1. K2TiSb2Se6 (C2/m): HSE06 calculated smallest direct band-gap energy Eg,dir 1.04 eV, calculated E_gap with SO coupling 0.96 eV, calculated minimum vertical band gap in the presence of SOC 1.00 eV
2. Ag2MnFe2P3O12 (C2/c, No. 15): HSE06 calculated smallest direct band-gap energy Eg,dir 1.11 eV
3. tetragonal SnCsI3: r2SCAN+rVV10 calculated smallest direct band-gap energy Eg,dir 0.48 eV, calculated E_gap with SO coupling 0.25 eV
4. SbTeCl (P6_3mc, No. 186): r2SCAN+rVV10 calculated smallest direct band-gap energy Eg,dir 1.15 eV, calculated E_gap with SO coupling 0.91 eV
5. C6H18Cl2N2O2Zn (P21): HSE06 calculated smallest direct band-gap energy Eg,dir 6.56 eV, calculated E_gap with SO coupling 6.56 eV
6. RuHF5 (C2/c, No. 15): HSE06 calculated smallest direct band-gap energy Eg,dir 3.35 eV
7. Pd3CaBa2O6 (Fmmm, No. 69): HSE06 calculated smallest direct band-gap energy Eg,dir 3.15 eV, calculated E_gap with SO coupling 3.05 eV
8. BaGeO3 (P-1): HSE06 calculated smallest direct band-gap energy Eg,dir 5.24 eV, calculated E_gap with SO coupling 5.23 eV
9. KRb3Cs2Cl6 (C2/m, No. 12): HSE06 calculated smallest direct band-gap energy Eg,dir 6.30 eV, calculated E_gap with SO coupling 6.26 eV
10. Mn2CeBa3O9 (P-3m1, No. 164): HSE06 calculated smallest direct band-gap energy Eg,dir 2.98 eV
11. ReNClF5 (P21/m): HSE06 calculated smallest direct band-gap energy Eg,dir 3.16 eV, calculated E_gap with SO coupling 3.10 eV, calculated minimum vertical band gap in the presence of SOC 3.10 eV
12. LiNaCsSb (P2_1/m, No. 11): r2SCAN+rVV10 calculated smallest direct band-gap energy Eg,dir 1.05 eV, calculated E_gap with SO coupling 0.98 eV
13. RbKTlCl3 (P21/m): HSE06 calculated smallest direct band-gap energy Eg,dir 4.17 eV, calculated E_gap with SO coupling 3.89 eV, calculated minimum vertical band gap in the presence of SOC 4.01 eV
14. NbBaTl2Br8 (P2/m, No. 10): HSE06 calculated smallest direct band-gap energy Eg,dir 1.73 eV
15. CsGeClF2 (P21/m): HSE06 calculated smallest direct band-gap energy Eg,dir 4.48 eV, calculated E_gap with SO coupling 4.47 eV
16. Sc2CI2 (P-3m1, No. 164): HSE06 calculated smallest direct band-gap energy Eg,dir 1.97 eV, calculated E_gap with SO coupling 0.39 eV, calculated minimum vertical band gap in the presence of SOC 1.95 eV
17. C14H12O2 (P-1, No. 2): HSE06 calculated smallest direct band-gap energy Eg,dir 3.59 eV, calculated E_gap with SO coupling 3.57 eV
18. MoW2Te2Se4 (P3m1, No. 156): r2SCAN+rVV10 calculated smallest direct band-gap energy Eg,dir 0.55 eV, calculated E_gap with SO coupling 0.33 eV
19. Cr2BiAgO8 (I-4, No. 82): GW (G₀W₀@r2SCAN) calculated smallest direct band-gap energy Eg,dir 2.49 eV, quasiparticle residue at the top of the valence band 0.68, renormalisation factor Z at the conduction-band minimum 0.70, calculated E_gap with SO coupling 2.27 eV, calculated minimum vertical band gap in the presence of SOC 2.30 eV
20. InNbF6 (Fm-3m): HSE06 calculated smallest direct band-gap energy Eg,dir 3.94 eV, calculated E_gap with SO coupling 3.90 eV
21. YbO2H2Cl (Pnma, No. 62): r2SCAN+rVV10 calculated smallest direct band-gap energy Eg,dir 0.72 eV, calculated E_gap with SO coupling 0.74 eV
22. wurtzite ZnPo: HSE06 calculated smallest direct band-gap energy Eg,dir 0.54 eV, calculated E_gap with SO coupling 0.00 eV
23. CaLiK2Br5 (Cmc2_1, No. 36): HSE06 calculated smallest direct band-gap energy Eg,dir 5.67 eV, calculated E_gap with SO coupling 5.52 eV, calculated minimum vertical band gap in the presence of SOC 5.52 eV
24. CeKRb2F6 (P2_1/c, No. 14): r2SCAN+U calculated smallest direct band-gap energy Eg,dir 2.37 eV